When trigonal TiSn3S6Se2 (space group P-3m1, #164) is calculated with HSE06+D3(BJ), the computed widest gap near the Fermi level is 1.171 eV and the computed gap between filled and empty levels is 1.171 eV.
When a (101) slab of tetragonal YCu4Al2 (space group I4/mmm, #139) (4.0 Å thin film) is calculated with HSE06, the computed band gap is 0.0 eV.
When a neutral Hf vacancy (Vac_Hf) (14-fold site) in trigonal Hf6VSb2 (space group P31m, #157) (simulation box of 27 atoms) is calculated with PBEsol, the density of states within about 0.4 eV of the Fermi level is 0.783 states/eV per atom.
We ran PBEsol on rhombohedral BaSr2Lu4O9 (space group R32, #155) and found that its volume is 15 Å³ per atom.
We ran r2SCAN on monoclinic InGaSSe (space group P2/m, #10) (remark: doubtful: it relaxed to a cell whose proportions differ from the given one's by over 8%) and found that its hole mass (harmonic mean over directions) is 0.483 m_e, its shear modulus (Hill average) is 17.00 GPa, its Young's modulus (Hill average) is 41.86 GPa, its Poisson's ratio (Hill average) is 0.231 and its longitudinal speed of sound in a polycrystal is 3.180 km/s.
We ran r2SCAN+rVV10 on F replacing O (FO) in infinite-layer SrCuO2 (sublattice concentration 1/16) and found that its density of states within about 0.4 eV of the Fermi level is 0.164 states/eV per atom.
We ran HSE06 on the (110) surface of NbCu2 (space group I4/mmm) (9.6 Å film) and found that its computed band gap is 0.0 eV.
We ran SevenNet-l3i5 (machine-learned potential) on a neutral N vacancy in Ti4AlSiN2 (space group P-6m2) (32-atom cell, from the pure elements) and found that its defect formation energy is 3.8 eV.
We ran r2SCAN on Ti replacing Hf (TiHf) in tetragonal BaHfN2 (space group P4/nmm, #129) (sublattice concentration 1/8) and found that its lattice constant a is 4.115 Å, its lattice constant c is 8.350 Å, its mean distance from the doped site to its 5 nearest neighbours is 2.064 Å and its change in volume per atom is -1.330 %.
We ran LDA on a neutral Si vacancy (VSi) in tetragonal ZrCuSiP (space group P4/nmm, #129) (simulation box of 32 atoms) (remark: doubtful) and found that its density of states within about 0.4 eV of the Fermi level is 0.226 states/eV per atom.
We ran rVV10 on a neutral H vacancy in BaP2O4H4 (space group Ccce) (44-atom cell, from the pure elements) and found that its defect formation energy is 1.4 eV.
When monoclinic HfVO4 (space group C2/m, #12) is calculated with MACE-MPA-0 (machine-learned potential), the bulk modulus is 136 GPa.